Crystal; Symmetry; Case; Method; Result
Ca₂Al₂SiGeO₈F₂; No. 5; -; SevenNet-0+D3(BJ) (machine-learned potential); "shear modulus (Hill average) 56.42 GPa; Young's modulus (Hill average) 145.5 GPa; Poisson's ratio (Hill average) 0.290; longitudinal speed of sound in a polycrystal 7.162 km/s; transverse speed of sound in a polycrystal 3.897 km/s; elastic Debye temperature 578.5 K"
chalcopyrite AgGaSe₂; -; applied [110]–[001] shear of +1.5%; r²SCAN; mean electron effective mass 0.10 m_e
SnZn₅Se₃TeS₂; No. 8; -; PBEsol; formation energy -0.41 eV/atom
MnHfSb₂; No. 164; -; HSE06; bulk modulus 64 GPa
Cd₅CuO₆; No. 157; -; r²SCAN; formation energy -1.05 eV/atom
Ba₄BiO₆; No. 167; +2.4% biaxial strain in (101̄0), no Poisson relaxation; PBEsol; "density of states within about 0.4 eV of the Fermi level 0.235 states/eV per atom; energy relative to the unstrained cell 11.98 meV/atom; mean in-plane stress, positive in tension 4.037 GPa"
Fe₄PtPdNi₂; No. 65; -; HSE03; net magnetic moment 1.83 μB/atom
PtCu; No. 12; -; r²SCAN; volume 13.7 Å³/atom
Sr2Ca4SeTe5; C2/m; -; PBEsol; volume 31.8 Å³/atom
Fe3As2O8; P-1; +2% biaxial strain in the (001) plane; HISS; largest spin moment on one atom 3.569 μB
ReMo₃SSe₇; No. 6; -; r²SCAN+rVV10; density of states within about 0.4 eV of the Fermi level 0.228 states/eV per atom
NiZnC₆N₆; No. 225; -; PBEsol; bulk modulus 57 GPa